DFT results

Q: What does TASK give for V_O near the interface of amorphous HfO₂ deposited on monolayer MoS₂ (within a-HfO₂, 4.3 Å beyond interface 2, first shell of 4 Hf) (remark: one site in one model; one charge is only metastable; includes a wider rearrangement of the stack; not converged with the cell's size; a lower structure may be missing; the same calculation in HSE06 missed its lab check)?
A: The transition level above valence band of monolayer MoS2 (+2/+1) is 3.81 eV.